## BaSr₂AlO₄F [I4/mcm, #140]
DFT-r2SCAN results
volume: 14.8 Å3/atom

## SrZrVGeO [P4/nmm, #129]
DFT-r2SCAN results
density ρ: 6.09 g/cm³
E_hull (compound itself excluded from the hull): 70 meV atom⁻¹
E_coh per atom: 5.35 eV per atom
total DOS at the Fermi energy: 0.44 per eV per atom

## K₄B₉C₁₄N₅ [R3, #146]
DFT-r2SCAN results
volume: 13.2 Å3/atom

## Zn₄PSeSCl [Pmmn, #59]
DFT-HSE06 results
E_f: -0.78 eV per atom

## ZrPt₂ [Pnma, #62]
DFT-r2SCAN results
magnetic moment: 0.00 μB per atom

## Mg6ZnAlSbTe7 [Pmn21]
r2SCAN+rVV10 results
E_f: -0.86 eV per atom

## Ba₂₆YO₂₆N [Fm3̄m, #225]
r2SCAN0 results
magnetic moment: 0.00 μB per atom

## two-layer pseudowollastonite (CaSiO₃)
DFT-r2SCAN results
remark: without LO-TO splitting
maximum zone-center phonon frequency (no LO-TO splitting): 1171 cm^-1

## Y₂ReO₆ [P4₂/mnm, #136]
DFT-HSE06 results
theoretical lowest direct bandgap: 1.74 eV

## Ti₂Au₂C [R3̄m, #166]
DFT-r2SCAN results
rigidity modulus: 58 GPa
Young's modulus: 154 GPa

## Li₃Ag₅Cd₈In₈S₂₄ [P2, #3]
DFT-r2SCAN results
magnetic moment: 0.00 μB per atom

## Cu₂CdHfS₄ [P4̄2m, #111]
DFT-HSE06 results
theoretical lowest direct bandgap: 2.82 eV
theoretical band-gap energy (incl. SOC): 2.64 eV

## Ba₃O₂(O₂) [I4/mmm, #139]
DFT-r2SCAN results
theoretical band-gap energy: 1.75 eV

## Ca3Al2P4 [C2/c]
DFT-HSE06 results
theoretical lowest direct bandgap: 1.93 eV

## alumotantite (AlTaO₄)
DFT-HSE06 results
theoretical lowest direct bandgap: 5.03 eV
theoretical band-gap energy (incl. SOC): 4.97 eV

## CaMgAlPN₄ [I4̄, #82]
DD-r2SCANH results
theoretical band-gap energy: 6.11 eV

## Zn2Al2Te5 [P21], Sb on Te's site
the study of a defect (r2SCAN, along one configuration coordinate) results
defect emission linewidth (FWHM) at T = 300 K: 0.32 eV
defect Huang-Rhys factor S: 15.3

## W2CoIn [Cmcm]
DFT-r2SCAN results
theoretical band-gap energy: 0.00 eV

## BaSO₄ [I4₁/amd, #141], (114) surface
DFT-r2SCAN results
remark: perhaps lowered by a distortion
surface formation energy: 0.48 J m-2

## Cu₂O [P2₁/m, #11], (201̄) surface
r2SCAN+U+rVV10 results
surface formation energy: 0.94 J m-2

## CuZn32Se32 [R3m], (01-12) surface
DFT-r2SCAN results
remark: on the first side of (01−12), C next to Cu, H to Cu and Zn
final-state energy for CH₄ dissociation onto adjacent sites (r2SCAN): 0.25 eV

## orthorhombic La₂TiO₅
DFT-r2SCAN results
density ρ: 5.44 g/cm³
E_hull (compound itself excluded from the hull): -24 meV atom⁻¹
E_coh per atom: 7.02 eV per atom
measured: density = 5.5 g/cm³

## RaGe₂O₅ [P1̄, #2], (121̄) surface
DFT-r2SCAN results
remark: a learned potential puts a cut that couldn't be used 0.07 J/m² lower
semilocal IP: 6.17 eV
electron affinity E_ea calculated with a semilocal XC functional: 2.65 eV

## PbMg₄Zn₁₄Sn₃Te₂O₃₂ [C2, #5], substitutional Li impurity at the Zn site
r2SCAN, against HSE06's band edges results
energy separation between the deepest defect level and the nearest band edge: 1.01 eV
defect acceptor level above the valence band edge: 1.01 eV